Simulation summary

HSE06+SOC run on C10H24BrN2NaO5 in C2, conduction electrons finished: maximum power factor per unit relaxation time (PF/τ) at room temperature = 4.7 ×10¹⁰ W/(m K² s), maximum power factor per unit relaxation time (PF/τ) at 600 K = 9.0 ×10¹⁰ W/(m K² s), maximum power factor per unit relaxation time (PF/τ) at 900 K = 11 ×10¹⁰ W/(m K² s)
HSE06 run on ordered GeTe0.5Se0.5 in R3m, rhombohedral, neodymium replacing germanium, site 3a at 0 0 0.17 (remark: 4f levels left out) finished: charge-state transition level (1+/1-) referenced to the VBM = 0.12 eV, charge-state transition level (1+/1-) under the CBM = 0.34 eV, charge-state transition level (1-/3-) referenced to the VBM = 0.27 eV, charge-state transition level (1-/3-) under the CBM = 0.18 eV